First-principles data

spinel CdRh2O4; PET-OMat-S+D3(BJ) (machine-learned potential); average volume per atom: 12.3 A^3/atom
ordered CoGe0.25Si0.75 in R3, no. 146, +1.5% uniaxial strain along [0001]; GFN1-xTB (tight binding); energy difference ΔE with respect to the unstrained lattice: 1.203 meV per atom; uniaxial stress (tension positive): 2.276 GPa
AgLiCl2 in R-3m, no. 166, -0.5% uniaxial strain along [0001]; HSE06@PBE; computed minimum direct band gap: 4.588 eV
Sr2HfTiO6 in I4/m, +1.5% biaxial strain in the (001) plane; DFT-PBE; energy difference ΔE with respect to the unstrained lattice: 4.782 meV per atom; mean biaxial stress (tension positive): 4.139 GPa
ordered GeSe1.5S0.5, two-dimensional (2D) nanosheet, on the lattice of Sn2Se3S; PW91; computed minimum direct band gap: 0.388 eV
ordered Mg0.5Zn0.5Al2O4 in F-43m, no. 216; rSCAN; computed minimum direct band gap: 5.152 eV
BaCrO3 in Pm-3m, on the lattice of BaMoO3; DFT (LDA); density of electronic states g(E) within roughly 0.2 eV on either side of the Fermi level: 0.812 states/eV per atom; DOS spin polarization near E_F: 98.16 %; largest local magnetic moment (spin contribution): 1.706 Bohr magnetons; Hill shear modulus: 63.21 GPa; E_Hill: 161.2 GPa; c11: 151.7 GPa
CaMgCd2Cl8 in P2/m, +2.25% shear strain between [010] and [100]; PBE+D3(BJ); computed electronic band gap: 3.81 eV
NiPt in R-3m, no. 166; DFT-PBEsol; average volume per atom: 13.0 A^3/atom
IrCu3 in Fm-3m, no. 225, on the lattice of CoCu3; DFT-HSE06 (remark: doubtful: the step to a band edge, which was taken from another method's bands, may not hold here); computed electronic band gap: 0.00 eV
ordered Hf0.5Ti0.5O2 in I-4m2, no. 119, +0.75% biaxial strain in the (001) plane; DFT-PBE; lowest Γ-point phonon frequency excluding acoustic modes (imaginary reported as negative): -169.1 cm-1; direction-averaged optical dielectric constant: 5.408; zero-frequency electronic refractive index (directional average): 2.325; birefringence (n_e − n_o): -0.143; vs observed: Hf0.5Ti0.5O2 (orthorhombic, Pbcn): refractive index 2.08 (film, at 550 nm, as deposited, XPS Hf:Ti 0.48:0.52)
TiMo3S6Se2, two-dimensional (2D) nanosheet, +1% biaxial strain in its plane; DFT-HSE06 (remark: doubtful: the step to a band edge, which was taken from another method's bands, may not hold here); computed minimum direct band gap: 0.516 eV